First-principles data

[DFT (r2SCAN)] CrPt₃O₈ (P6₃mc): log moment slope with log volume = 1.50, hydrostatic bulk modulus = 136 GPa
[DFT (r2SCAN)] In2SiO5 (Pnnm): mean Bader charge (In) = 2.01 e, mean Bader charge (Si) = 3.31 e, mean Bader charge (O) = -1.47 e